* Ni(IO$_{3}$)$_{2}$·2H$_{2}$O (#61): r²SCAN+rVV10 occupation n_3d per Ni atom 8.2, VBM-referenced center of mass of the occupied Ni 3d partial DOS -1.21 eV, occupation n_1s per H atom 0.4, VBM-referenced center of mass of the occupied H 1s partial DOS -7.74 eV, occupation n_5p per I atom 2.2, VBM-referenced center of mass of the occupied I 5p partial DOS -5.97 eV
* Ga$_{2}$AuBaSi (#44): r²SCAN occupation n_4p per Ga atom 2.4, E$_{F}$-referenced center of mass of the occupied Ga 4p partial DOS -3.41 eV, occupation n_3p per Si atom 3.2, E$_{F}$-referenced center of mass of the occupied Si 3p partial DOS -3.16 eV
* Al$_{10}$Ag$_{2}$La (#69): r²SCAN occupation n_5d per La atom 2.4, E$_{F}$-referenced center of mass of the occupied La 5d partial DOS -2.70 eV, occupation n_4f per La atom 0.2, E$_{F}$-referenced center of mass of the occupied La 4f partial DOS -1.06 eV, occupation n_4d per Ag atom 9.7, E$_{F}$-referenced center of mass of the occupied Ag 4d partial DOS -6.32 eV
* CeAgCs$_{2}$Cl$_{6}$ (#225): r²SCAN+U occupation n_5p per Cs atom 6.0, VBM-referenced center of mass of the occupied Cs 5p partial DOS -8.24 eV, occupation n_4d per Ag atom 9.9, VBM-referenced center of mass of the occupied Ag 4d partial DOS -2.47 eV, occupation n_5d per Ce atom 1.6, occupation n_4f per Ce atom 1.2